First-principles data

## Ti substituting for Si at the coincidence interface of C54 TiSi2(001) with Ta-terminated WC-type TaN(0001), substituting on the most open Si site, one antisite atom per 1.38 nm², matched at 7:19 surface cells, rotated by 4.2°, TaN strained by -1.2% and -1.8%, with a the shortest axis and c the longest
r2SCAN results
remark: not checked against measurements; an idealized interface, with no sites tried inside the TaN; the host has moments that may be an artifact
segregation energy from a substitutional site in bulk TiSi2 (negative if bound): -0.73 eV

## B substituting for Si at the metastable form of the coincidence interface of C54 TiSi2(001) with N-terminated wurtzite AlN(000-1), substituting for Si 3.7 Å from the interface plane, one solute atom per 0.79 nm², matched at 4:9 surface cells, rotated by 0.1°, AlN strained by 2.5% and 1.9%, with a the shortest axis and c the longest
r2SCAN results
remark: not checked against measurements; an idealized interface, with no sites tried inside the AlN; the clean interface may be only metastable; the solute relaxes over 1 Å off that site
segregation energy from a substitutional site in bulk TiSi2 (negative if bound): -0.96 eV